Calculated properties

beta-Si3N4 in P63/m, C on Si's site next to a vacancy of N, on the N site with 3 Si neighbours at a mean 1.74 Å, net spin 0 μB at charge -1 and 1 μB at charge -2, in a metastable form at charge -1 by r2SCAN meta-GGA (remark: such values missed their lab check) => relaxation energy (charge -1, from the geometry of charge -2) 0.80 eV, Huang Rhys factor (charge -1, from the geometry of charge -2) 9.8, effective phonon energy (charge -1, along the -1/-2 configuration coordinate) 73 meV, relaxation energy (charge -2, from the geometry of charge -1) 0.82 eV, Huang Rhys factor (charge -2, from the geometry of charge -1) 10, effective phonon energy (charge -2, along the -1/-2 configuration coordinate) 74 meV
Ca/Hf co-doped BaTiO₃ perovskite (1 Ca replacing Ba and 1 Hf replacing Ti per 8 f.u.), monodomain at 0 K and constant strain, one unstressed quasi-random configuration, SG R3m, pseudocubic lattice parameters a ≤ b ≤ c by DFT-LDA (remark: the same calculation in r2SCAN+rVV10 missed its lab check; the field probably drives it into or near another form; the cell is polar, so this may be a frozen ferroelectric's response) => permittivity between fields of ±1 MV/cm (along c) 107, polarization induced by 1 MV/cm (along c, in the stiffer sense) 5.53 μC/cm², energy density stored at 1 MV/cm (along c, in the stiffer sense) 2.59 J/cm³, polarization induced by 1 MV/cm (along c, in the softer sense) 13.24 μC/cm², energy density stored at 1 MV/cm (along c, in the softer sense) 8.57 J/cm³
α-cristobalite SiO₂(101) with a single-silanol density of 4.9 nm⁻², band of the O-H stretch of hydrogen-bonded OH bonded to Si (the lower in wavenumber of 2 such; one mode per cell) at the reacting site after the step Hf-O-H* + InMe3 → Hf-O-InMe2* + CH4 (earlier: HfCl4 binds at O-H and loses Cl as HCl, then H2O replaces the grafted group's Cl with OH, releasing HCl (three times)), 1.6 nm² surface cell by r2SCAN+rVV10 (remark: not checked against measurements; the product may have lower forms) => infrared intensity (per cell, field normal to the surface) 420 km/mol
wurtzite AlN in P63mc, Pt on Al's site, charge -1, spin 1, about Cs symmetry, nucleus: N with 4 Al at 1.90 to 1.91 Å, 3.05 Å from the atom with the most spin by r2SCAN on HSE06 geometries => net spin on the atom (in its Voronoi cell) 0.045 electrons
thermal atomic layer deposition of TaN on the N-terminated (101̄1) surface of ε-TaN using alternating TaI₅ and (CH₃)₃CNH₂ pulses, TaI₅ first, doses: 10 Pa for 2 s then 100 Pa for 10 s, with 5 s purges by a mean-field microkinetic model on optB88-vdW//rev-vdW-DF2 (worse than guessing on published processes) (remark: this model missed its lab check; the model lacks some of a nitride's states, so a lack of growth may be false; no growth of TaN, with solid C favoured; that may be false, as this functional puts deposition too far uphill; the outcome rests on a by-product's vapour pressure, which is very unsure) => net N growth per cycle (200 °C) 0.00 atoms/nm², net Ta growth per cycle (200 °C) 0.00 atoms/nm²
regular Ga-O bond near the interface of amorphous SiO₂ on β-Ga₂O₃(2̄01), 0.0 Å into the β-Ga2O3 from interface 1, total charge 0, reaction: Ga-O + HCl → Ga-Cl + H-O by r2SCAN meta-GGA (remark: one path at one site in one model; the bonds that change differ from those named; not checked against measurements) => energy of the initial state relative to the neutral site alone and HCl in the gas 0.40 eV, energy of the transition state relative to the neutral site alone and HCl in the gas 1.81 eV, energy of the final state relative to the neutral site alone and HCl in the gas 0.22 eV
the reaction SiH3CH3* → CH3* + SiH3* on Si-terminated CoSi2(111) precovered with 3.6 CO per nm², 1.12 nm² cell by harmonic transition-state theory on rev-vdW-DF2 (remark: this method missed its lab check on clean surfaces' barriers) => log10 of the forward rate constant in s⁻¹ (200 °C) -6.3, log10 of the forward rate constant in s⁻¹ (300 °C) -3.2, log10 of the forward rate constant in s⁻¹ (400 °C) -1.1, log10 of the backward rate constant in s⁻¹ (300 °C, per site at unit coverages) -5.9, log10 of the reaction probability per collision from the gas (300 °C, if the layer doesn't block it) -15.5
MgZnO2 (Pmc21) with Zr on 6.25% of the Mg sites (1.3×10²¹ cm⁻³), ordered alloy, periodic array of neutral dopants, at the undoped r2SCAN lattice, no spin-orbit coupling by LAK on r2SCAN geometries (remark: the same calculation in HSE06 missed its lab check) => optical effective mass along a (undoped host with as many electrons in rigid bands) 0.587 m_e, optical effective mass along b (undoped host with as many electrons in rigid bands) 0.606 m_e, optical effective mass along c (undoped host with as many electrons in rigid bands) 0.596 m_e
Sb substituting for Ta in amorphous Ta₄N, averaged over sites by RPBE on r2SCAN geometries (remark: not checked against measurements; a learned potential made the glass) => substitution energy (against bulk Sb and bulk Ta) 1.40 eV
V_O–F complex near the Si(001)/HfO₂ interface, a-HfO₂ region, 2.7 Å from interface 1 (top face of Si(001) facing HfO₂) by HSE06 hybrid DFT (remark: one site in one model; a nearby site is lower; a lower state of another sort isn't counted; not checked against measurements) => binding energy (positive if bound) relative to a free F atom (charge +1 before and after) 6.74 eV
zincblende BN, Bᵢ, net magnetization 1 μB (q = 0), 0 μB (q = -1) by HSE06 hybrid DFT => transition level above valence band (0/-1) 4.47 eV, transition level below conduction band (0/-1) 1.32 eV
amorphous In-Ga-Zn oxide (In:Ga:Zn = 1:3:6), Zn atom (bonded to 4 O; 3.42 Å from the defect) (the lower in coupling of 2 such) at an O vacancy with one H 2.5 Å away (charge -1; as H on metal; the missing O was bonded to 1 Ga and 2 Zn; the metals nearest to the vacant site are Zn at 1.3 Å, Ga at 1.7 Å, Ga at 2.8 Å, Zn at 2.9 Å and Zn at 3.4 Å) by LAK on r2SCAN geometries (remark: such values missed their lab check; a learned potential made the glass; metals trap two of the electrons, and in HSE06 such forms are almost never as stable as charge +1) => quadrupole coupling C_Q of ⁶⁷Zn 19.0 MHz
HfO₂ (amorphous) contacted on both sides by Ti₃AlC(001), C atom (bonded to 6 Ti at 2.08 to 2.13 Å; 3.0 Å from the defect's centre; 2.0 Å into the electrode from the electrode's outer plane) at interstitial O (4.0 Å into the electrode from the electrode's outer plane) in a stack by LAK ΔSCF on r2SCAN geometries (remark: atoms' shifts narrowly missed their lab check; one small model of the interface; the stack's own moments are left out) => core-level C 1s binding-energy shift (relative to the same atom without the defect) 0.02 eV
α-Al₂O₃ in No. 167, (Y(Al)–Y(Al)) defect complex, charge +2, spin 1, about C1 symmetry, nucleus: O with 3 Al at 1.85 to 1.90 Å and 1 Y at 2.15 Å, 2.28 Å from the atom with the most spin by r2SCAN on HSE06 geometries (remark: in a test radical the isotropic part was over 25% off the all-electron value) => isotropic ¹⁷O hyperfine coupling a -17.8 MHz, axial ¹⁷O hyperfine coupling b (A∥ = a + 2b) -14.0 MHz
hydroxyl-covered β-Ga₂O₃(010) surface bearing 5.8 terminal and 5.8 bridging OH groups nm⁻², reaction O-H* + ZrCl4 → O-ZrCl3* + HCl (first ligand exchange), 1.37 nm² supercell by ωB97M-V//r2SCAN+rVV10 (remark: r2SCAN+rVV10 missed its lab check on barriers; other bonds change too; the path ends above the lowest product, and the step's own rise may be far lower) => overall barrier (largest rise from any state to a later one, desorption included) 0.96 eV
SiH₃CH₃* → SiH₂CH₃* + H* on Ni/Si-terminated NiSi(111) with 5.2 preadsorbed CH₃ per nm², supercell area of 1.16 nm² by harmonic transition-state theory on rev-vdW-DF2 (remark: this method missed its lab check on clean surfaces' barriers; any barrier to entering the layer is left out; DFT didn't follow the whole path) => log10 of the reaction probability per collision from the gas (300 °C, if the layer doesn't block it) -6.8